Computed values

20-µm-thick 4H-BP layer with a doping concentration of 4 × 10¹⁵ cm⁻³
functional: PBEsol
mixing enthalpy ΔH_mix relative to the binaries: 2.0 meV atom⁻¹

PbSnP2S6 (space group P21)
functional: HSE06+D3
calculated electronic band gap: 2.42 eV